We ran DFT (PBE) on Sc5Pb3 (P63/mcm) and found that its theoretical E_gap is 0.00 eV.